O at the N position (O_{N}) (site 4 of 6) in scandium indium aluminum nitride Sc₂In₃AlN₆ [Pmm2] (1 of 12 replaced) was studied in r2SCAN meta-GGA, where its substitution energy equals -1.9 eV.